Ru$_3$Ga in Pm-3m
functional: SevenNet-0 (machine-learned potential)
remark: without LO-TO splitting
highest-frequency Γ mode without LO–TO splitting: 188 1/cm

In$_3$AlAs$_2$Sb$_2$ in Pmm2
functional: r2SCAN meta-GGA
remark: without LO-TO splitting
highest-frequency Γ mode without LO–TO splitting: 325 1/cm